Computed values

When RhNaKCl$_6$ [P312] is calculated with r2SCAN+rVV10 shifted to the HSE06 gap, the refractive index for 589 nm light polarised normal to the c axis is 2.07 and the index of refraction for c-polarized light (589 nm) is 3.50. We ran r2SCAN+rVV10 on CsAlSe2 [C2/c] and found that its electron DOS mass m$_{de}$ is 0.28 m_0, its effective density of states at the conduction band edge at room temperature is 3.8e+18 cm^-3, its energy separation to the next conduction band is 0.55 eV, its hole effective mass m$_p$* is 1.7 m_0, its valence band DOS mass is 3.1 m_0 and its N$_V$ (300 K) is 1.4e+20 cm^-3. We ran DFT (r2SCAN) on ZrNbRh6 [P63/mmc] and found that its distance between nearest rhodium atoms is 2.71 Å, its Zr–Rh nearest-neighbor distance is 2.75 Å and its Nb–Rh nearest-neighbor distance is 2.76 Å. We ran DFT (r2SCAN) on GaIn$_2$La$_5$ [Pbam] and found that its unscreened plasma energy of the conduction electrons is 1.90 eV, its minimum unscreened plasma energy over polarizations is 1.50 eV, its lowest plasmon frequency is 11.58 eV, its Q$_{LSP}$ (−ε′/ε″) at 633 nm is 0.18, its solar absorptance α$_s$ (opaque) is 40 % and its visible transmittance T$_{vis}$ at a film thickness of 10 nm is 22 %. We ran r2SCAN shifted to the HSE06 gap on AlMgLiF$_6$ [P321] and found that its refractive index extrapolated to infinite wavelength is 1.38, its ion-clamped dielectric constant is 1.91, its refractive index n (λ = 589 nm) is 1.38, its long-wavelength birefringence is 0.006, its birefringence (λ = 589 nm) is 0.006 and its V$_d$ is 150. When the 119Sn Mössbauer spectrum of YSc3Pd8Sn4 [R-3m] is calculated with DFT (r2SCAN), the average Mössbauer isomer shift (IS) referenced to CaSnO$_3$ or SnO$_2$ is 1.46 mm/s. We ran DFT (r2SCAN) on Cu$_2$Ir$_4$B$_3$ [Amm2] and found that its single-crystal elastic constant C44 is 83.1 GPa, its single-crystal elastic constant C55 is 97.0 GPa and its single-crystal elastic constant C66 is 112 GPa. When GaNi$_4$Sr$_2$Ge$_3$ [P$\bar{4}$m2] is calculated with DFT (r2SCAN), the single-crystal elastic constant C11 is 163 GPa, the single-crystal elastic constant C12 is 44.5 GPa, the single-crystal elastic constant C13 is 76.6 GPa, the single-crystal elastic constant C33 is 122 GPa, the single-crystal elastic constant C44 is 53.0 GPa and the single-crystal elastic constant C66 is 27.0 GPa. When SnPd$_2$Ba [P6$_3$/mmc] is calculated with DFT (r2SCAN), the single-crystal elastic constant C11 is 124 GPa, the single-crystal elastic constant C12 is 57.9 GPa, the single-crystal elastic constant C13 is 28.2 GPa, the single-crystal elastic constant C33 is 79.8 GPa and the single-crystal elastic constant C44 is 13.4 GPa. When In$_2$Nb$_5$Ti$_4$ [C2/m] is calculated with DFT (r2SCAN), the occupation n_3d per Ti atom is 2.8, the centroid of the occupied Ti 3d PDOS (E$_F$ = 0) is -1.24 eV, the occupation n_4d per Nb atom is 4.4, the centroid of the occupied Nb 4d PDOS (E$_F$ = 0) is -1.58 eV, the occupation n_5s per In atom is 1.1 and the centroid of the occupied In 5s PDOS (E$_F$ = 0) is -6.22 eV. When NbMnO$_4$ [C2/m] is calculated with r2SCAN+U, the antiferromagnetic transition temperature is 54 K, the mean-field estimate of the ordering temperature is 119 K, the Weiss temperature θ$_W$ is 102 K, the magnon band width is 30 meV, the highest magnon speed is 2.3 km/s and the lowest spin-wave speed c$_{min}$ is 0.61 km/s. As measured, NbMnO4 (rutile, P42/mnm) has a Curie-Weiss temperature of -60 K (fit 78 to 295 K, magnetic susceptibility). We ran DFT (r2SCAN) on Sc$_8$La [I4/mmm] and found that its maximum sphere-projected spin moment is 0.57 μB and its energy of the most stable non-altermagnetic spin configuration with respect to the most stable altermagnetic one is -49 meV per magnetic atom. We ran r2SCAN+rVV10 shifted to the HSE06 gap on Sc$_2$GeI$_2$ [R$\bar{3}$m] and found that its refractive index for 589 nm light polarised normal to the c axis is 1.70 and its index of refraction for c-polarized light (589 nm) is 3.50. When PuK$_8$O$_6$ [R$\bar{3}$] is calculated with r2SCAN+rVV10, the mean Bader atomic volume of potassium is 27.2 Å3, the mean Bader atomic volume of plutonium is 14.3 Å3 and the mean Bader atomic volume of oxygen is 17.0 Å3. We ran r2SCAN shifted to the HSE06 gap with spin–orbit coupling on TlPbI$_3$ (thallium lead iodide) [Cmcm] and found that its n$_a$(589 nm) is 3.14, its b-axis refractive index at 589 nm is 2.96 and its index of refraction for c-polarized light (589 nm) is 3.02. We ran DFT (r2SCAN) on LaY5Au6 [Cmmm] and found that its unscreened plasma energy of the conduction electrons is 4.50 eV, its lowest plasmon frequency is 11.99 eV, its Q$_{LSP}$ (−ε′/ε″) at 633 nm is 0.41, its solar absorptance α$_s$ (opaque) is 38 %, its visible transmittance T$_{vis}$ at a film thickness of 10 nm is 45 % and its hyperbolic bandwidth is 0.00 eV.